{"compound": "short-circuited Mo(110)/wurtzite Al₀.₆₇Sc₀.₃₃N(0001)/Mo(110) capacitor", "system": "8 cation planes thick, ordered alloy with zigzag chains of the rarer cation, bcc Mo strained to fit the film, abrupt single-domain model, with 1/3 N removed and 1/3 O added for each outermost cation at its top interface, polarized away from the top interface, at the interface that the polarization points away from", "method": "r2SCAN+rVV10", "remark": "not checked against measurements", "areal density of contacts from the film's N to the electrode's Mo [per nm²]": 12.1, "shortest length of contacts from the film's N to the electrode's Mo [Å]": 2.13, "mean length of contacts from the film's N to the electrode's Mo [Å]": 2.32, "areal density of contacts from the film's O to the electrode's Mo [per nm²]": 1.2, "shortest length of contacts from the film's O to the electrode's Mo [Å]": 2.27, "mean length of contacts from the film's O to the electrode's Mo [Å]": 2.27}